At the r²SCAN+rVV10 level, C34H31NO2 [P1] shows an average Bader charge of C of 0.03 e, an average Bader charge of H of 0.08 e, an average Bader charge of O of -1.15 e and an average Bader charge of N of -1.34 e.

At the r2SCAN level, Ag4 Mg1 Sc5 [P4/mmm] shows an average Bader charge of Sc of 1.44 e, an average Bader charge of Mg of -0.40 e and an average Bader charge of Ag of -1.70 e.